[PET-OMat-S (machine-learned potential)] MnCo2Fe3 (P-3m1, trigonal): bulk elastic modulus = 205 GPa
[PET-MAD-S 1.6 (machine-learned potential)] HfZr2Tl6Ga3 (Fmmm, orthorhombic): bulk elastic modulus = 74 GPa
[PET-OMAD-S (machine-learned potential)] Ti2TaSi5Ge (P1, triclinic): bulk elastic modulus = 148 GPa
[DFT-r2SCAN] TiNiCuAl (Imm2, orthorhombic): bulk elastic modulus = 166 GPa
[DFT-PBEsol] LaAlGe2 (P-3m1, trigonal): bulk elastic modulus = 73 GPa
[DFT-PBEsol] Ta5Rh4Pd (P4/mmm): bulk elastic modulus = 252 GPa
[MACE-MPA-0 (machine-learned potential)] MgYPd5As2 (P4/mmm, tetragonal): bulk elastic modulus = 103 GPa
[SevenNet-l3i5 (machine-learned potential)] Y3IrO (Cmcm, orthorhombic): bulk elastic modulus = 104 GPa
[MACE-MPA-0 (machine-learned potential)] La3Y2ScO6 (C2/m, monoclinic): bulk elastic modulus = 97 GPa
[PET-MAD-S 1.6 (machine-learned potential)] Ga8N2As3PSb2 (C2, monoclinic): bulk elastic modulus = 78 GPa
[PET-OMAD-S (machine-learned potential)] Cu2BSe3 (Cmc21): bulk elastic modulus = 86 GPa
[DFT-PBEsol] Ta2RuRhGaAl (Amm2) (remark: doubtful: it relaxed to a cell whose proportions differ from the given one's by over 8%): bulk elastic modulus = 218 GPa
[SevenNet-l3i5 (machine-learned potential)] BaRu2O6 (Pbam, orthorhombic): bulk elastic modulus = 126 GPa
[r2SCAN+D3(BJ)] Te4As3PS2 (Cm, monoclinic): bulk elastic modulus = 14 GPa
[DFT-PBEsol] Mg3Y3AgZn2 (P-62m, hexagonal): bulk elastic modulus = 61 GPa
[MACE-MPA-0 (machine-learned potential)] V4CoOs3 (Im-3m): bulk elastic modulus = 239 GPa
[DFT-PBEsol] K2PtI3Br (Amm2): bulk elastic modulus = 10 GPa
[PET-MAD-S 1.6 (machine-learned potential)] Ti5Al (Cmmm, orthorhombic): bulk elastic modulus = 100 GPa
[DFT-PBEsol] Li2BaAs2 (I4/mmm, tetragonal): bulk elastic modulus = 42 GPa
[DFT-PBEsol] Ni3Al2 (Fdd2, orthorhombic): bulk elastic modulus = 179 GPa
[DFT-PBEsol] ordered K2CuAs0.5Sb0.5 (Amm2, orthorhombic): bulk elastic modulus = 21 GPa
[SevenNet-0 (machine-learned potential)] K2LaO6I (Fm-3m, cubic): bulk elastic modulus = 102 GPa
[rVV10] HfNbSn2S8 (Pm): bulk elastic modulus = 36 GPa
[DFT-PBEsol] RbMgCrF6 (P312, trigonal): bulk elastic modulus = 38 GPa